Calculated properties

formula, space group, case, method, remark, result
orthorhombic Ti2TaGe6, C222, "Ga incorporated on the Ge sublattice (next to 5 Ge, 1 Ta and 4 Ti), on 1 of 24 sublattice sites", r²SCAN, -, density of states within about 0.4 eV of the Fermi level 0.351 states/eV per atom
orthorhombic MgLa2Zn3Al4, C222, "Sn incorporated on the Al sublattice (site 1 of 3), on 1 of 12 sublattice sites", r²SCAN+SOC, -, density of states within about 0.4 eV of the Fermi level 0.308 states/eV per atom
tetragonal CaZn3Ga, I4mm, -, r²SCAN+D3(BJ)-ATM+SOC, -, density of states within about 0.4 eV of the Fermi level 0.377 states/eV per atom
LaY2Pd9, P4/mmm, -, HSE06, -, density of states within about 0.4 eV of the Fermi level 0.233 states/eV per atom
tetragonal PtAuAl4, P4/mmm, "Cd incorporated on the Al sublattice, on 1 of 16 sublattice sites", r²SCAN, -, density of states within about 0.4 eV of the Fermi level 0.345 states/eV per atom
hexagonal LuPtAs, P63/mmc, -, r²SCAN, -, density of states within about 0.4 eV of the Fermi level 0.230 states/eV per atom
Hf2TaSe6, -, "neutral Hf monovacancy in a sheet, 27-atom host supercell", vdW-DF-cx, doubtful, density of states within about 0.4 eV of the Fermi level 0.324 states/eV per atom
monoclinic Hf3CoSi3, C2/m, "As incorporated on the Si sublattice (next to 3 Co, 5 Hf and 1 Si), on 1 of 18 sublattice sites", vdW-DF2, -, density of states within about 0.4 eV of the Fermi level 0.509 states/eV per atom
tetragonal Mo6PtAl, P-4m2, -, HISS, -, density of states within about 0.4 eV of the Fermi level 0.575 states/eV per atom
NbW2S3Te3, Cm, "Se substituting for S (site 2 of 3), 1 in 9", r²SCAN+rVV10, -, density of states within about 0.4 eV of the Fermi level 0.323 states/eV per atom
triclinic W3AlO8, P-1, "S incorporated on the O sublattice (site 2 of 8), on 1 of 32 sublattice sites", mBEEF, -, density of states within about 0.4 eV of the Fermi level 0.296 states/eV per atom
hexagonal Mg2Rh, P-62m, "Ag incorporated on the Mg sublattice (12-fold site), on 1 of 18 sublattice sites", r²SCAN, -, density of states within about 0.4 eV of the Fermi level 0.345 states/eV per atom
hexagonal MoIr6Rh, P-6m2, "neutral B interstitial defect, 24-atom host supercell", r²SCAN, -, density of states within about 0.4 eV of the Fermi level 0.936 states/eV per atom
WC-type MoN, -, "Sc incorporated on the Mo sublattice, x_Sc = 5.56%", r²SCAN, -, density of states within about 0.4 eV of the Fermi level 0.514 states/eV per atom
hexagonal Nb5BGe3, P63/mcm, "neutral Ge monovacancy, 36-atom host supercell", AM05, -, density of states within about 0.4 eV of the Fermi level 0.505 states/eV per atom
trigonal MnFe3Se4F4, P3m1, -, rev-vdW-DF2, -, density of states within about 0.4 eV of the Fermi level 0.927 states/eV per atom; spin polarisation near the Fermi level -28.51 %; largest spin moment on one atom 3.398 μB
monoclinic MgPd7Sb2As2, C2/m, -, r²SCAN, -, density of states within about 0.4 eV of the Fermi level 0.423 states/eV per atom
tetragonal Ca2AgIn8, P4/mmm, "neutral In monovacancy (site 1 of 3), 33-atom host supercell", PBEsol, -, density of states within about 0.4 eV of the Fermi level 0.419 states/eV per atom
rhombohedral LaCuO3, -, "Mg incorporated on the La sublattice, x_Mg = 25%", HSE06, -, density of states within about 0.4 eV of the Fermi level 0.182 states/eV per atom
tetragonal FeSi2, P4/mmm, "Sb incorporated on the Fe sublattice, on 1 of 8 sublattice sites", PBEsol, -, density of states within about 0.4 eV of the Fermi level 0.423 states/eV per atom; spin polarisation near the Fermi level 8.94 %; net spin moment of the cell 5.076 μB; largest spin moment on one atom 0.778 μB
Co3NiSi8, P4/mmm, "Mn substituting for Co (site 1 of 2), 1 in 12", HISS, -, density of states within about 0.4 eV of the Fermi level 0.238 states/eV per atom
tetragonal NiAu2In, P4/mmm, -, optB88-vdW, -, density of states within about 0.4 eV of the Fermi level 0.469 states/eV per atom
tetragonal Pt5AgZn4, P4/mmm, -, r²SCAN+SOC, -, density of states within about 0.4 eV of the Fermi level 0.261 states/eV per atom
tetragonal TaPt6Al, P4/mmm, "neutral Al monovacancy, 32-atom host supercell", HSE06, -, density of states within about 0.4 eV of the Fermi level 0.341 states/eV per atom